DFT results

AgAuS (P2_1/m), under biaxial strain of -2% in the (100) plane
functional: SevenNet-l3i5+D3(BJ) (machine-learned potential)
energy difference ΔE with respect to the unstrained lattice: 4.070 meV atom⁻¹
mean in-plane stress σ∥ (positive = tensile): -1.493 GPa

LiNbO3-type MgTiO3 (R3c), +2% uniaxial strain along [11-20], other dimensions held
functional: r2SCAN
energy difference ΔE with respect to the unstrained lattice: 4.111 meV atom⁻¹
uniaxial stress (+ tensile, − compressive): 6.357 GPa

moganite (silica), under biaxial strain of -1.5% in the (100) plane
functional: BKS (force field)
remark: doubtful
energy difference ΔE with respect to the unstrained lattice: 2.451 meV atom⁻¹
mean in-plane stress σ∥ (positive = tensile): -1.941 GPa

ZrS2 (R-3m), +3% biaxial strain in the (0001) plane
functional: r²SCAN+D3(BJ)
energy difference ΔE with respect to the unstrained lattice: 19.63 meV atom⁻¹
mean in-plane stress σ∥ (positive = tensile): 4.381 GPa

AlB2N3 (Imm2), [010] axis strained uniaxially by -0.5%
functional: LAK
energy difference ΔE with respect to the unstrained lattice: 0.431 meV atom⁻¹
uniaxial stress (+ tensile, − compressive): -3.099 GPa

Y2AlN3 (Immm), under biaxial strain of +1.6% in the (010) plane
functional: optB86b-vdW
energy difference ΔE with respect to the unstrained lattice: 6.863 meV atom⁻¹
mean in-plane stress σ∥ (positive = tensile): 5.485 GPa

Rb2PbCd2Se4 (C2/m), [010] axis strained uniaxially by +1%
functional: r²SCAN+rVV10
energy difference ΔE with respect to the unstrained lattice: 0.419 meV atom⁻¹
uniaxial stress (+ tensile, − compressive): 0.436 GPa

MgB2GeN4 (I-42m), [100] axis strained uniaxially by -2.4%
functional: r2SCAN
energy difference ΔE with respect to the unstrained lattice: 3.909 meV atom⁻¹
uniaxial stress (+ tensile, − compressive): -6.012 GPa

CsRbK4Te2H2 (I4/mmm), -4.5% uniaxial strain along [110]
functional: r2SCAN
energy difference ΔE with respect to the unstrained lattice: 6.521 meV atom⁻¹
uniaxial stress (+ tensile, − compressive): -1.420 GPa

RuPtO4 (Cmmm), under biaxial strain of -1.2% in the (001) plane
functional: SevenNet-0 (machine-learned potential)
energy difference ΔE with respect to the unstrained lattice: 2.356 meV atom⁻¹
mean in-plane stress σ∥ (positive = tensile): -2.814 GPa

3C-silicon carbide (F-43m), shear strain of +1.5% between the [110] and [001] directions
functional: GFN1-xTB (tight binding)
energy difference ΔE with respect to the unstrained lattice: 1.398 meV atom⁻¹
stress in shear: 2.657 GPa

TiCrNiAl (F-43m), [001] axis strained uniaxially by +2.4%
functional: MACE-MPA-0 (machine-learned potential)
energy difference ΔE with respect to the unstrained lattice: 3.055 meV atom⁻¹
uniaxial stress (+ tensile, − compressive): 2.812 GPa

rhodium metal (P6_3/mmc), under biaxial strain of +2% in the (0001) plane
functional: GFN1-xTB (tight binding)
energy difference ΔE with respect to the unstrained lattice: 11.03 meV atom⁻¹
mean in-plane stress σ∥ (positive = tensile): 4.768 GPa

ScAl2N3 (P-6m2), [1-100] axis strained uniaxially by -1.5%
functional: r2SCAN
energy difference ΔE with respect to the unstrained lattice: 1.347 meV atom⁻¹
uniaxial stress (+ tensile, − compressive): -2.446 GPa

Pt2S3Te (P3m1), -1.5% biaxial strain in the (0001) plane
functional: BEEF-vdW
remark: doubtful: it relaxed to a cell whose proportions differ from the given one's by over 8%
energy difference ΔE with respect to the unstrained lattice: 4.528 meV atom⁻¹
mean in-plane stress σ∥ (positive = tensile): -2.136 GPa

Mg3BN3 (P4/mmm), +0.8% biaxial strain in the (001) plane
functional: optB88-vdW
energy difference ΔE with respect to the unstrained lattice: 1.124 meV atom⁻¹
mean in-plane stress σ∥ (positive = tensile): 1.985 GPa

NaCl-type gallium nitride, +2% strain along the [001] axis, no transverse cell relaxation
functional: LDA
energy difference ΔE with respect to the unstrained lattice: 4.086 meV atom⁻¹
uniaxial stress (+ tensile, − compressive): 6.881 GPa

ordered K0.5Rb0.5TlO (Cm), under biaxial strain of -2.4% in the (010) plane
functional: r2SCAN
energy difference ΔE with respect to the unstrained lattice: 4.606 meV atom⁻¹
mean in-plane stress σ∥ (positive = tensile): -1.283 GPa

MgBeZnSe3 (P3m1), +3.6% shear strain between [1-100] and [0001]
functional: r²SCAN+rVV10
energy difference ΔE with respect to the unstrained lattice: 1.645 meV atom⁻¹
stress in shear: 0.657 GPa

CuAgGeS2Te (Cm), under biaxial strain of -1.5% in the (010) plane
functional: PBEsol
energy difference ΔE with respect to the unstrained lattice: 3.634 meV atom⁻¹
mean in-plane stress σ∥ (positive = tensile): -1.746 GPa

NaHClBr (Cm), under biaxial strain of -0.75% in the (100) plane
functional: PBEsol
energy difference ΔE with respect to the unstrained lattice: 0.048 meV atom⁻¹
mean in-plane stress σ∥ (positive = tensile): -0.045 GPa

Hf4IrAu (P4/mmm), [001] axis strained uniaxially by +3%
functional: PET-OMat-S (machine-learned potential)
energy difference ΔE with respect to the unstrained lattice: 5.079 meV atom⁻¹
uniaxial stress (+ tensile, − compressive): 2.644 GPa

Ruddlesden-Popper Ba2SnO4 (I4/mmm), +4.5% uniaxial strain along [100]
functional: PBEsol
energy difference ΔE with respect to the unstrained lattice: 14.23 meV atom⁻¹
uniaxial stress (+ tensile, − compressive): 6.108 GPa

NiAuSn (I4/mmm), -1.5% uniaxial strain along [100]
functional: SevenNet-0 (machine-learned potential)
energy difference ΔE with respect to the unstrained lattice: 1.036 meV atom⁻¹
uniaxial stress (+ tensile, − compressive): -1.257 GPa